We ran WC on NaScRu2O6 [I-42m] and found that its density of states within about 0.2 eV of the Fermi level is 0.681 states/eV per atom.